First-principles data

Crystal & Symmetry & Theory & Wavelength of the reflectance dip [nm] & Reflectivity at the dip [%] \\
\hline
YNi₂AsN & Cmcm, orthorhombic & r2SCAN & 460 & 36 \\
Co₅Si & Cmmm, orthorhombic & r2SCAN & 480 & 49 \\
PmPo & Fm-3m & r2SCAN+rVV10 & 530 & 13 \\
Mg₂CrH₆ & Fm-3m, cubic & r2SCAN & 700 & 0.0 \\
MnIrO4 & I41md & r2SCAN+U & 650 & 22 \\
AgSeF₆ & P312, trigonal & r2SCAN & 510 & 1 \\
YMgPd & P-62m, hexagonal & r2SCAN & 410 & 40 \\
Ti4C2SbTe & P-6m2 & r2SCAN & 430 & 39 \\
SrAu₂Si & Cmcm, orthorhombic & r2SCAN & 520 & 40 \\
LaCuAuIn & F-43m & r2SCAN & 420 & 32 \\
Ca₂Au₃Sb & Pmm2, orthorhombic & r2SCAN & 560 & 38 \\
SrPd₄As₂ & Cmmm, orthorhombic & r2SCAN & 510 & 42 \\
Zr₃CN₂ & P-3m1, trigonal & r2SCAN & 480 & 15 \\
HfNbRu₂ & P4/mmm, tetragonal & r2SCAN & 740 & 48 \\
Mg₅Ga₃ & Fmmm, orthorhombic & r2SCAN & 740 & 76 \\
Co₃Ni₂ & R-3m, rhombohedral & r2SCAN & 490 & 60 \\
ZrNiP & P6₃/mmc, hexagonal & r2SCAN & 450 & 39 \\
La₄Ge₅Si₂ & P2/m, monoclinic & r2SCAN & 460 & 47 \\
Y6Ir5Au & Immm & r2SCAN & 420 & 34 \\
Zr₂Rh₂Zn & Immm, orthorhombic & r2SCAN & 540 & 46 \\
Sr₃NiFe₂O₉ & P-3m1, trigonal & r2SCAN+U & 600 & 20 \\
Y2NiIr3P4 & P-4m2 & r2SCAN & 520 & 37 \\
Y4Ir2In5 & P2/m & r2SCAN & 430 & 45 \\
ordered Mg₀.₅Zn₁.₅Zr & P4/mmm, tetragonal & r2SCAN & 560 & 49 \\